Calculated properties

DFT (PBEsol) gives a neutral Si-on-Ge antisite in GeSi11 (P3m1) (48-atom cell, Si-rich) (remark: doubtful) an energy of formation of 0.22 eV.

HSE06@PBE gives rocksalt lithium chloride a calculated minimum direct band gap of 7.571 eV. As measured, it has a band gap of 9.5 eV (approximate, exciton absorption not clearly separated, optical absorption).

HSE03 gives a Pb-on-Ga substitution (PbGa) in In$_2$GaAlP$_4$ (P3m1) (substituted fraction x = 1/4) (remark: doubtful: the step to a band edge, which was taken from another method's bands, may not hold here) a calculated electronic gap between occupied and empty levels of 0.000 eV.

DFT (LDA) gives a P-on-As substitution (PAs) (next to 1 Ga and 3 In) in In$_5$GaN$_3$As$_3$ (P31m) (substituted fraction x = 1/9) a lattice constant a of 6.498 Å, a unit-cell edge length c of 6.468 Å, an average distance from the dopant site to its 4 nearest neighbors of 2.431 Å and a change in average atomic volume of -0.571 %.

HSE06@PBE predicts that LaY$_2$TaO$_7$ (Cmcm) has a calculated E$_{gap}$ of 5.56 eV.

DFT (PBE) gives the L10 NiCu (110) surface (14.2 Å thick film) a γ$_{surf}$ of 1.86 J/m^2.

DFT (PBEsol) gives the gallium(III) nitride (10$\bar{1}$0) surface (5.5 Å thick film) an ionisation energy of 5.79 eV. In experiments on GaN (P63mc), the ionisation energy is 7.5 eV (p-type; sum of electron affinity and band gap).

AM05 predicts that the (111) surface of L12 ScPt3 (Pm-3m) (6.9 Å film) (remark: doubtful: it includes the strain energy of another functional's geometry) has a γ$_{surf}$ of 2.23 J/m^2.

PBEsol0 predicts that ordered Cd$_{0.5}$Hg$_{0.5}$Te (P$\bar{4}$m2) has a calculated E$_{gap}$ of 1.39 eV.

DFT (r2SCAN) predicts that the Ta$_2$Nb$_2$CN$_3$ (11$\bar{2}$0) surface (P3m1) (7.5 Å thick film) (remark: doubtful: it includes the strain energy of another functional's geometry) has a γ$_{surf}$ of 3.07 J/m^2.

DFT (PBE) gives a Ge-on-As substitution (GeAs) (site 2 of 6) in GaAl$_5$As$_6$ (Cm) (substituted fraction x = 1/18) (remark: doubtful) a total magnetization of the cell of 0.217 μB and a maximum atom-resolved spin moment of 0.016 μB.

PET-OMat-S (machine-learned potential) gives Zn substituting for Si in Mo5B2Si (Fmmm) (1 in 4) a substitution energy of 1.57 eV.

SCAN predicts that a 2D slab of MoSSe (P$\bar{3}$m1) (5 ML) has a calculated minimum direct band gap of 1.689 eV.

DFT (r2SCAN) predicts that O substituting for N (next to 3 Nb and 3 V) in TaNbVN3 (P3m1) (16.7% O) has a D(E) averaged from about 0.4 eV below to about 0.4 eV above E$_F$ of 0.227 states/eV per atom, a spin polarization near E$_F$ of 50.97 %, a total magnetization of the cell of 0.709 μB and a maximum atom-resolved spin moment of 0.677 μB.

DFT (PBE) predicts that CoPtNi (I4mm) has a D(E) averaged from about 0.2 eV below to about 0.2 eV above E$_F$ of 1.081 states/eV per atom, an average Fermi velocity of 3.285 10⁵ m/s, a spin polarization near E$_F$ of -65.50 % and a maximum atom-resolved spin moment of 1.847 μB.

SCAN predicts that ordered CdTe$_{0.5}$Se$_{0.5}$ (P$\bar{4}$m2) (remark: doubtful: it includes the strain energy of another functional's geometry) has an E$_{mix}$ (ref. CdTe and CdSe, both F$\bar{4}$3m) of 15.00 meV atom⁻¹.